Simulation summary

Q: What does HSE06 give for C3IrNP2Sr3 in Pm?
A: The Ir-site bond length averaged over the 3 nearest neighbours is 1.870 Å.